DFT (r2SCAN) run on ordered MgGeAs1.5P0.5 (space group C2) finished: formation energy = -0.37 eV per atom
HSE06+SOC run on Cu2MgSiSe2S2 (space group C2), n-type carriers finished: Seebeck coefficient at 600 K (doping 1e+18 per cm³) = -392 μV/K, Seebeck coefficient at 600 K (doping 1e+19 per cm³) = -203 μV/K, Seebeck coefficient at 600 K (doping 1e+20 per cm³) = -77 μV/K
DFT (r2SCAN) run on ScVCo2Sb2 (space group Pmn21) finished: largest shear thickness coupling k2 = 7.4 %, largest clamped film e31f = 1.29 C/m², largest harvesting figure = 5.9 GPa
r2SCAN+rVV10 run on Ba4As2S (space group I-42d), at 300 K finished: frequency below which heat is carried in 100 nm grains (50%) = 37 cm-1, frequency below which heat is carried in 100 nm grains (90%) = 95 cm-1
HSE06+SOC run on ZnGa4As4S (space group R3m), electrons finished: highest power factor over relaxation time (with a coefficient of at least 100 microvolt per K, 300 K) = 1.1 ×10¹⁰ W/(m K² s), highest power factor over relaxation time (with a coefficient of at least 100 microvolt per K, 600 K) = 24 ×10¹⁰ W/(m K² s)
r2SCAN+rVV10 run on Hg4CdS5 (space group P3m1) finished: volume = 25.5 Å³ per atom
DFT (r2SCAN) run on matlockite-type lead bromofluoride finished: energy above hull = 0.0 meV/atom, cohesive energy = 3.54 eV/atom, density = 7.52 g/cm³, formation energy with spin-orbit coupling = -1.742 eV/atom
DFT (r2SCAN) run on IrSbS (space group Pca21), temp. 300 K finished: lattice thermal conductivity = 21 W/(m K), isotopically pure lattice thermal conductivity = 21 W/(m K), lattice thermal conductivity in 100 nm grains = 9.5 W/(m K), lattice thermal diffusivity = 11 mm²/s, isochoric heat capacity = 2.01 MJ/(m³ K), heat capacity weighted anharmonic linewidth percent of frequency = 0.24
r2SCAN+SOC run on AgBiSeS (space group P63mc) (remark: The undoped crystal's own electrons and holes change the coefficient by 10 μV/K or more up to 10¹⁹ per cm³ at 600 K and up to 10²⁰ at 900 K, and the second set's often at heavier doping and lower temperature too. Those values, of which some even have their sign reversed, hang on the gap, and on giving electrons and holes the same relaxation time. r2SCAN usually makes a gap too narrow. HSE06 gives these bands a gap of 0.85 eV) finished: undoped carriers of each sign (600 K) = 3.6e+17 per cm³, undoped carriers of each sign (900 K) = 4.9e+18 per cm³
r2SCAN+SOC run on SrSF (space group Cmce), p-type transport finished: Seebeck coefficient at 300 K (doping 1e+18 per cm³) = 552 μV/K, Seebeck coefficient at 300 K (doping 1e+19 per cm³) = 354 μV/K, Seebeck coefficient at 300 K (doping 1e+20 per cm³) = 159 μV/K, Seebeck coefficient at 300 K (doping 1e+21 per cm³) = 24 μV/K
r2SCAN+U run on La4Co3MnO12 (space group P-1), temp. 300 K finished: frequency below which heat is carried in 100 nm grains (50%) = 73 cm-1, frequency below which heat is carried in 100 nm grains (90%) = 360 cm-1
DFT (r2SCAN) run on breithauptite (nickel antimonide) finished: resistivity rise at 300 K = 0.36 % per K, resistivity at 77 K = 1.4 μΩ cm, resistivity of 8nm wire along best of three axes at 300 K = 22 μΩ cm, current weighted mean free path at 300 K = 13 nm, Drude lifetime at 300 K = 14 fs, electronic thermal conductivity by Wiedemann Franz at 300 K = 88 W/(m K)